First-principles data

## Cl6 Cs1 Na2 Y1 (R3)
SOGGA11-X results
calculated VBM–CBM gap: 8.2 eV

## As1 Zr2 (I4/mmm), at 8 GPa
SevenNet-l3i5 (machine-learned potential) results
V/N: 19 Å³ per atom

## Al1 O6 Sr2 Zr1 (Fm-3m)
HSE results
remark: doubtful: it includes the strain energy of another functional's geometry
formation enthalpy: -2.9 eV/atom

## Ag2 Al1 Lu1 (Fm-3m)
PET-OMat-S (machine-learned potential) results
V/N: 19 Å³ per atom

## Ba2Al2O5 (C2/m)
AM05 results
calculated VBM–CBM gap: 3.7 eV

## Bi1 La1 Ni1 (F-43m), strained +3.6% in shear between [001] and [110]
HSE results
calculated lowest direct bandgap: 1.148 eV
E(ε) − E(0): 3.076 meV atom⁻¹
shear stress: 1.094 GPa

## Al1 B1 Ga1 In1 P4 (Pm)
r²SCAN results
calculated VBM–CBM gap: 0.8 eV

## Cu1 In1 Se2 (R-3m)
GGA-PBEsol results
elastic stiffness coefficient c<sub>11</sub>: 60.98 GPa
elastic stiffness coefficient c<sub>12</sub>: 28.84 GPa
elastic stiffness coefficient c<sub>13</sub>: 42.50 GPa
elastic stiffness coefficient c<sub>33</sub>: 183.7 GPa
elastic stiffness coefficient c<sub>44</sub>: 1.47 GPa

## Al1 Cu2 Pd1 Pt2 Ti3 (Amm2)
GGA-PBEsol results
DOS within ~0.2 eV of E<sub>F</sub>: 0.903 states/eV per atom
Hill-averaged shear modulus G<sub>H</sub>: 58.02 GPa
Young's modulus (Voigt–Reuss–Hill average): 157.2 GPa
ν<sub>VRH</sub>: 0.355
isotropic aggregate V<sub>P</sub>: 5.026 km s⁻¹
speed of sound (shear waves, polycrystal): 2.384 km s⁻¹

## Ni1 O6 Zn5 (C2/m)
r²SCAN results
highest spin magnetic moment among all atomic sites: 1.659 Bohr magnetons

## CdSb2 (Pna21)
r²SCAN results
V/N: 36 Å³ per atom

## Al3 As2 In1 P2 (Amm2)
HSE results
calculated VBM–CBM gap: 1.6 eV